{"formula": "La4AuAl", "sg": "P2_1/m", "xc": "DFT-r2SCAN", "La 5d contribution to N(E_F) in states per eV per La atom": 1.05, "La 4f contribution to N(E_F) in states per eV per La atom": 0.12, "Au 5d contribution to N(E_F) in states per eV per Au atom": 0.086, "Al 3p contribution to N(E_F) in states per eV per Al atom": 0.48}
{"formula": "SmGdO2S", "sg": "P3m1", "xc": "DFT-r2SCAN", "remark": "4f levels left out", "energy above hull (E_hull) [meV/atom]": 1, "crystallographic density D_x [g/cc]": 7.07, "net magnetic moment excluding Sm 4f moments [μB per formula unit]": 0.00}